TASK gives a near-interface oxygen vacancy at SiO2/4H-SiC(11-20) (4.4 Å into the amorphous SiO2 from interface 1, at a site bonded to 2 Si) (remark: one site in one model; shallow levels aren't counted) a stable charge state across the 4H-SiC band gap of 0.00 e.